clean Ru(0001) surface, band of the N-C stretch of CH2 bonded to N and Ru (mixed with the N-C stretch of CH3 bonded to N; one mode per cell) at the reacting site after the step NMe2* → MeN=CH2* + H* (earlier: NMe2 is adsorbed alone), cell covering 1.0 square nanometres; PBEsol (remark: not checked against measurements; the product may have lower forms); I_IR per cell (E ⊥ surface): 0.9 km/mol
diffusion of ruthenium along the Σ3 (111)[1-10] symmetrical tilt grain boundary in body-centered cubic molybdenum; PBEsol (remark: the same calculation in r2SCAN missed its lab check); ΔE_seg (reference: most stable solute site in bulk Mo, negative = segregation favored): -1.12 eV
interstitial niobium within the layer of free-standing single-layer 2H-WSe2; dielectric-dependent range-separated hybrid r2SCAN (remark: the same atoms are lower as another defect; such values missed their lab check); transition level ε(+/0) measured from the VBM: 1.33 eV; transition level ε(+/0) measured down from the CBM: 1.25 eV; ε(+1/0) vs. vacuum: -4.44 eV; transition level ε(0/−) measured from the VBM: 1.93 eV; transition level ε(0/−) measured down from the CBM: 0.65 eV; ε(0/-1) vs. vacuum: -3.84 eV
hexagonal lanthana in P-3m1, trigonal, Mn_La center, charge +2, spin 1, about C3v symmetry, nucleus: La with 7 O at 2.35 to 2.73 Å, 4.03 Å from the atom with the most spin, mean of 6 alike; HSE06 (remark: hardly checked against measurements for such a metal; the isotropic part lacks core polarization); ¹³⁹La A-tensor principal component (smallest in magnitude): 0.15 MHz; intermediate-magnitude principal value of the ¹³⁹La hyperfine tensor: 1.21 MHz; largest-magnitude principal value of the ¹³⁹La hyperfine tensor: 1.40 MHz
TiSi2 in Cmcm, Ru migration by the interstitial mechanism, axes a < c < b; r2SCAN; Bader charge on Ru in the most stable configuration: -2.79 e; magnetic moment of the ruthenium atom in the minimum-energy configuration: 0 μB; defect-induced volume change upon relaxation, lowest-energy state: 25.2 Å3; d_min(Ru-Si) in the lowest-energy configuration: 2.20 Å; d_min(Ru-Ti) in the lowest-energy configuration: 2.79 Å
the reaction SiCl3OH* → SiCl2OH* + Cl* on Si-terminated Mo3Si(110) precovered with 11.8 O per nm², 1.35 nm² cell; harmonic transition-state theory on r2SCAN+rVV10//rev-vdW-DF2 (remark: the same calculation in rev-vdW-DF2 missed its lab check on clean surfaces' barriers; the surface itself rearranges; the layer rearranges into a lower form than its reference; the layer has a lower arrangement that the search missed); log10 of the site-normalized backward rate constant in s⁻¹ at unit coverages, 300 °C: 1.3
wurtzite AlN in P63mc, Be on Al's site next to Mg on Al's site, charge 0, spin 1, about C1 symmetry, nucleus: Mg with 4 N at 1.99 to 2.21 Å, part of the defect, 3.8 Å from the atom with the most spin; r2SCAN on HSE06 geometries; ²⁵Mg nuclear quadrupole coupling constant: 17.4 MHz; spin density integrated over the atom's Voronoi cell: 0.030 electrons
B diffusion along the coincidence interface of Ir(111) with Ti-terminated TiN(111), matched at 16:13 surface cells, rotated by 13.9°, TiN strained by 0.8% and 0.8%; r2SCAN (remark: this method missed its lab check; an idealized interface); interstitial B migration energy along [-101]: 2.33 eV; interstitial B migration energy along [1-21]: 2.33 eV
m-HfO2(001) on a-SiO2, O atom (bonded to 2 Si at 1.57 to 1.76 Å with an angle of 133°; 2.3 Å from the defect's centre; 5.0 Å into the amorphous SiO2 from the interface) at interstitial H (charge -1; 4.7 Å into the amorphous SiO2 from the interface) in a stack; PBEsol ΔSCF on HSE06 geometries (remark: atoms' shifts narrowly missed their lab check; one small model of the interface); E_B(O 1s, with defect) − E_B(O 1s, same atom without defect): -2.59 eV; initial-state contribution to the O 1s core-level shift relative to the same atom without the defect: -2.31 eV; O 1s ΔBE, final-state part (with defect minus without, same atom): -0.28 eV
In vacancy near the interface of pseudomorphic In0.5Ga0.5As on InP(001), interface 1, 6.7 Å into InP, 4×P coordination; HSE06 (remark: one site in one model; a metastable level; the defect moves or rebonds away from this site; this method missed its lab check); vertical charge transition level above the In0.5Ga0.5As VBM (charge +3 → +2): 0.73 eV; E_relax after vertical transition (+3 → +2): 0.51 eV; configuration coordinate displacement ΔQ for the +3/+2 transition: 9.5 amu^½ Å
0.5 ML O(3-fold hollow)/W(110)-(2×1), C atom (in C6H18HfN3; bonded to 3 H and N; one of 6 alike) of the adsorbed product of the step Hf(NMe2)4 → Hf(NMe2)3* + NMe2*, adsorbed at an areal density of 0.88/nm²; r2SCAN+rVV10 (remark: the product may have lower forms); minimum C–H bond length: 1.09 Å; max. C-H bond distance: 1.10 Å; bonded C–N distance: 1.47 Å; height relative to the topmost heavy atom of the surface before adsorption: 2.1 Å
bare InP(110), surface In atom (bonded to 3 P, and to O of the adsorbate; 0.5 Å below the adsorbate-free surface's top heavy atom) beside intact adsorbed H2O, coverage 0.68 per nm²; HSE06 ΔSCF on r2SCAN+rVV10 geometries (remark: its lab check passed, but had no case like this; its calibration, in a metal, may not carry over); In 3d5/2 BE (vs. E_vac of the adsorbate-free surface, one-point calibration to experiment): 449.33 eV
O vacancy close to the SiO2/Si0.75Ge0.25(001) interface, with unstrained Si0.75Ge0.25, site in the amorphous SiO2 film, 3.1 Å off interface 1, CN = 2 (Si); HSE06 (remark: one site in one model; one charge is only metastable; this method missed its lab check); E_t − E_v (+1/0), Si0.75Ge0.25: -2.41 eV; depth of the (+1/0) level below the Si0.75Ge0.25 conduction band minimum: 3.41 eV; ε(+1/0) − E_VBM, a-SiO2: 1.71 eV; (+1/0) charge transition level below the CBM of amorphous SiO2: 5.76 eV
Cu in Fm-3m, cleavage through a sheet of Bi on Cu sites in the (111) plane, 9.04 Bi per nm² or 1 per 2 primitive cells of the plane, neutral cell, cut between atomic planes 2.06 Å apart; PBEsol on rescaled r2SCAN geometries (remark: not checked against measurements; the guests by themselves already part the crystal); relaxed work of separation W_sep (both surfaces combined): 1.118 J m-2
hydroxylated monoclinic HfO2(-111), with 2.3 terminal OH and 2.3 bridging OH per nm², band of the Hf-O stretch of OH bonded to two Hf (one mode per cell) at the reacting site before the step O-MoF5* + H2O → O-MoF4(OH)* + HF (earlier: MoF6 binds at O-H and loses F as HF), 1.3 nm² cell; r2SCAN+rVV10 (remark: such values missed their lab check in r2SCAN+rVV10; other bonds also changed, which the equation doesn't show; less sure, as it couples to atoms that were held); harmonic vibrational frequency: 530 cm⁻¹; ν̃_harm with H replaced by ²H: 485 cm⁻¹
amorphous In-Ga-Zn oxide (In:Ga:Zn = 5:1:6), Ga atom (bonded to 5 O; 3.68 Å from the defect) at an O vacancy holding one H (charge +1; as H on metal; the missing O was bonded to 2 In and 2 Zn; nearest metals Zn at 2.0 Å, In at 2.1 Å, In at 2.1 Å, Ga at 3.7 Å and Ga at 3.7 Å); HSE06 on r2SCAN geometries (remark: such values missed their lab check; a learned potential made the glass; includes a lasting rearrangement of the glass); ⁷¹Ga QCC (C_Q): 10.7 MHz
decomposition of Al(CH3)3* to Al(CH3)2* + CH3* on the (110) face of CoAl terminated by both aluminum and cobalt and carrying 14.3 Al adatoms per square nanometer, 0.91 nm² of surface per periodic cell; optB88-vdW//rev-vdW-DF2 (remark: the same calculation in rev-vdW-DF2 missed its lab check on clean surfaces' barriers; an adsorbed state may be short-lived; no saddle, as the path falls straight to the products; DFT didn't follow the whole path; the top lies below the separated reactants or products); proposed-path E_max relative to infinitely separated product adsorbates: 0.25 eV
4H-silicon carbide in P6_3mc, hexagonal, (O_i–Sc_Si) defect complex, 4H polytype, charge 0, spin 1/2, on the quasi-cubic site of Si, about Cs symmetry, nucleus: Si with 1 O at 1.66 Å and 3 C at 1.84 to 1.86 Å, 2.66 Å from the atom with the most spin; PBEsol on HSE06 geometries; spin density integrated over the atom's Voronoi cell: 0.014 electrons
otherwise H-passivated (110) surface of Si, band of the antisymmetric deformation of GeH3 bonded to Ge (2 modes per cell) at the reacting site after the step Ge2H6(g) → Ge2H5* + H* (at two bonded surface atoms (bare Si and bare Si)), cell covering 1.3 square nanometres; rev-vdW-DF2 (remark: the product may have lower forms); intensity-weighted band centre (harmonic): 855 cm⁻¹
beta-Ga2O3 in C2/m, Ca on Ga's site, charge 0, spin 1/2, on the Ga site with 6 O at a mean 2.00 Å, about C1 symmetry, nucleus: Ga with 6 O at 1.94 to 2.07 Å, 2.07 Å from the atom with the most spin; HSE06; ⁶⁹Ga quadrupole coupling constant: 15.4 MHz; asymmetry of the EFG tensor: 0.70; spin density integrated over the atom's Voronoi cell: -0.005 electrons; atomic s spin population ρ_s (PAW sphere): -0.003 electrons; integrated p spin density inside the atomic PAW sphere: -0.005 electrons
α-Al2O3(0001) (hydroxylated, bridging OH: 15.3 nm⁻²), band of the bend of CH bonded to two C (mixed with the C-C stretch of CH bonded to two C; the 4th highest in wavenumber of 9 such; one mode per cell) at the reacting site after the step O-H* + SiPh(OMe)3 → O-SiPh(OMe)2* + MeOH, cell covering 1.4 square nanometres; PBEsol (remark: not checked against measurements; the product may have lower forms); I_IR per cell (E ⊥ surface): 0.4 km/mol
amorphous In-Ga-Zn-O (In:Ga:Zn = 1:3:2), O atom (bonded to 1 Ga and 3 Zn; 2.96 Å from the defect) at interstitial H (charge +1; as a hydroxyl; nearest metals Ga at 2.3 Å, Ga at 2.4 Å, Zn at 2.5 Å, Zn at 2.9 Å and Ga at 3.1 Å); LAK on r2SCAN geometries (remark: such values missed their lab check; a learned potential made the glass; includes a lasting rearrangement of the glass); oxygen-17 quadrupolar coupling C_Q: 1.62 MHz
SiO2/Si(001) stack, regular Si-Si bond with added F (charge -1; 0.3 Å into the amorphous SiO2 from the interface; nearest its centre are Si at 1.3 Å, Si at 1.7 Å and F at 1.9 Å) in a stack; PBEsol on HSE06 geometries (remark: atoms' shifts narrowly missed their lab check; one small model of the interface; the passivant doesn't stay bonded at the defect); defect-induced initial-state O 1s CLS of a single atom at 4.8 Å from the centre of the defect: -0.30 eV
interstitial H in amorphous In-Sn-Zn oxide (In:Sn:Zn = 3:1:2), 145-atom sample no. 5; HSE06 + transition-state theory with r2SCAN prefactors (remark: a learned potential made the glass; the activation energy is too high, to judge by measurements on In-Ga-Zn oxides); activation energy E_a for diffusion of the defect with charge +1 between 100 and 400 °C: 1.10 eV; Arrhenius pre-exponential of the diffusivity as log10(D_0 in cm²/s), q = +1, T = 100–400 °C: -2.8